amorphous mixed oxide of indium, gallium and zinc in the atomic proportions 3:2:1, Ga atom (bonded to 4 O; to 5 O without the defect; 3.77 Å from the defect) at interstitial H (charge -1; as H on metal; nearest metals Zn at 1.7 Å, In at 2.0 Å, Ga at 3.0 Å, In at 3.3 Å and Zn at 3.4 Å) by HSE06 on r²SCAN geometries (remark: such values missed their lab check; a learned potential made the glass; usually not the lowest form at this charge; includes a lasting rearrangement of the glass) -> ⁷¹Ga C_Q 14.5 MHz